Calculations on an O atom (bonded to 1 In, 1 Ga and 1 Zn; 2.66 Å from the defect) at interstitial H (charge -1; as a hydroxyl; nearest metals In at 2.5 Å, In at 2.7 Å, Zn at 2.8 Å, In at 2.8 Å and In at 3.1 Å) in InGaZnO4 (amorphous, low density, 5.24 g/cm³) with r²SCAN (remark: such values missed their lab check; a learned potential made the glass; metals trap two of the electrons, and in HSE06 such forms are almost never as stable as charge +1; includes a lasting rearrangement of the glass) yield a C_Q (e²qQ/h) of ¹⁷O of 4.37 MHz and an EFG asymmetry parameter η of 0.74.